Bi2S2Te (I4/mmm), at 2 GPa | PBE+D3(BJ) (remark: doubtful) | density of states N(E) averaged over approximately E_F ± 0.2 eV 0.090 states/eV per atom
Sn2PbSi (Pmm2) | DFT-PBE (remark: doubtful) | density of states N(E) averaged over approximately E_F ± 0.2 eV 0.131 states/eV per atom
NbC (niobium carbide) (P6_3/mmc) | AM05 | density of states N(E) averaged over approximately E_F ± 0.2 eV 0.482 states/eV per atom
HfN (P63/mmc), started as NiAs type | DFT-PBE | density of states N(E) averaged over approximately E_F ± 0.2 eV 0.358 states/eV per atom
Co3FeY2B4 (C222), +2.4% uniaxial strain along [001] | revPBE | density of states N(E) averaged over approximately E_F ± 0.2 eV 0.397 states/eV per atom
Hf3InN4 (Pm-3m) | DFT-PBE | density of states N(E) averaged over approximately E_F ± 0.2 eV 0.276 states/eV per atom | G_VRH 111.5 GPa | aggregate Young's modulus Y (VRH) 287.1 GPa | elastic constant C11 439.2 GPa | elastic constant C12 118.2 GPa | elastic constant C44 87.04 GPa
B2 CoFe (Pm-3m), -3% biaxial strain in the (001) plane | DFT-PBEsol | density of states N(E) averaged over approximately E_F ± 0.2 eV 0.804 states/eV per atom | Fermi-surface average of v_F 3.518 10⁵ m/s | spin polarisation near the Fermi level -64.04 % | highest spin magnetic moment among all atomic sites 2.637 Bohr magnetons | elastic strain energy 15.44 meV atom⁻¹ | avg. in-plane stress (+ = tension) -6.601 GPa [observed: unstrained CoFe (Pm-3m): ordered moment 2.9 μB (for Fe)]
hexagonal diamond tin, started as P63/mmc | WC | density of states N(E) averaged over approximately E_F ± 0.2 eV 0.055 states/eV per atom
MoC (molybdenum monocarbide) (P6_3/mmc), on the lattice of MoN | DFT (LDA) | density of states N(E) averaged over approximately E_F ± 0.2 eV 0.334 states/eV per atom
fluorite-type chromium dihydride | DFT-PBE (remark: not the ground state) | density of states N(E) averaged over approximately E_F ± 0.2 eV 0.573 states/eV per atom | Fermi-surface average of v_F 3.296 10⁵ m/s | spin polarisation near the Fermi level 21.43 % | G_VRH 100.1 GPa | aggregate Young's modulus Y (VRH) 250.7 GPa | highest spin magnetic moment among all atomic sites 0.684 Bohr magnetons
cubic perovskite MoBaO3, +3% biaxial strain in the (110) plane | DFT-PBEsol | density of states N(E) averaged over approximately E_F ± 0.2 eV 0.389 states/eV per atom | elastic strain energy 20.96 meV atom⁻¹ | avg. in-plane stress (+ = tension) 8.868 GPa
Al3Ru (P4/mmm) | DFT-PBE | density of states N(E) averaged over approximately E_F ± 0.2 eV 0.304 states/eV per atom
ordered NiS0.5Se0.5 (P-6m2), at 3 GPa | PBE+SOC | density of states N(E) averaged over approximately E_F ± 0.2 eV 0.608 states/eV per atom | Fermi-surface average of v_F 3.804 10⁵ m/s
ordered Ta0.5Nb0.5Co3 (P-6m2), -0.75% uniaxial strain along [11-20] | DFT-PBE | density of states N(E) averaged over approximately E_F ± 0.2 eV 0.984 states/eV per atom | elastic strain energy 0.733 meV atom⁻¹ | uniaxial stress σ (positive in tension) -2.493 GPa
TaNbC2 (R-3m), +3% biaxial strain in the (0001) plane | DFT-PBE | density of states N(E) averaged over approximately E_F ± 0.2 eV 0.363 states/eV per atom | Fermi-surface average of v_F 7.075 10⁵ m/s | elastic strain energy 35.86 meV atom⁻¹ | avg. in-plane stress (+ = tension) 16.30 GPa
WCrB8 (C2/m), +2.4% biaxial strain in the (010) plane | r²SCAN+rVV10 | density of states N(E) averaged over approximately E_F ± 0.2 eV 0.096 states/eV per atom
Cd3Li (Fm-3m), at 3 GPa | DFT-PBEsol | density of states N(E) averaged over approximately E_F ± 0.2 eV 0.236 states/eV per atom | Fermi-surface average of v_F 13.49 10⁵ m/s
hcp zinc, at 6 GPa | vdW-DF-cx | density of states N(E) averaged over approximately E_F ± 0.2 eV 0.169 states/eV per atom | Fermi-surface average of v_F 14.59 10⁵ m/s
bcc tantalum | revPBE | density of states N(E) averaged over approximately E_F ± 0.2 eV 1.357 states/eV per atom | Fermi-surface average of v_F 5.823 10⁵ m/s | G_VRH 63.90 GPa | aggregate Young's modulus Y (VRH) 172.9 GPa | elastic constant C11 264.4 GPa | elastic constant C12 162.6 GPa [observed: shear modulus 69.2 GPa (bcc, polycrystal, 298 K), Young's modulus 186 GPa (wire), C11 260.9 GPa (single crystal, 298 K), C12 161 GPa (bcc)]
FeNi (R-3m), +1.5% biaxial strain in the (0001) plane | DFT-PBE | density of states N(E) averaged over approximately E_F ± 0.2 eV 0.986 states/eV per atom | Fermi-surface average of v_F 3.274 10⁵ m/s | spin polarisation near the Fermi level -66.15 % | highest spin magnetic moment among all atomic sites 2.611 Bohr magnetons | avg. in-plane stress (+ = tension) 5.064 GPa [observed: unstrained Fe0.5Ni0.5 (alloy, Fm-3m): ordered moment 2.54 μB (single crystal, for Fe, 300 K, disordered, neutron scattering)]
AlMoTi2 (Fm-3m) | DFT-PBE | density of states N(E) averaged over approximately E_F ± 0.2 eV 0.714 states/eV per atom | Fermi-surface average of v_F 3.094 10⁵ m/s
Cu2AsBr (R3m) | PBE+D3 | density of states N(E) averaged over approximately E_F ± 0.2 eV 0.385 states/eV per atom | Fermi-surface average of v_F 4.660 10⁵ m/s | G_VRH 8.92 GPa | aggregate Young's modulus Y (VRH) 25.36 GPa | elastic constant C11 53.97 GPa | elastic constant C12 40.97 GPa
bcc Fe (Im-3m) | DFT-PBEsol | density of states N(E) averaged over approximately E_F ± 0.2 eV 0.950 states/eV per atom | Fermi-surface average of v_F 4.166 10⁵ m/s | spin polarisation near the Fermi level 44.73 % | highest spin magnetic moment among all atomic sites 2.086 Bohr magnetons [observed: ordered moment 2.18 μB (for Fe, spin moment, 3d plus 4s, neutron diffraction)]
MnNiLa2S6 (Fm-3m), at 7.5 GPa | PW91 | density of states N(E) averaged over approximately E_F ± 0.2 eV 0.290 states/eV per atom | spin polarisation near the Fermi level -13.58 % | highest spin magnetic moment among all atomic sites 2.700 Bohr magnetons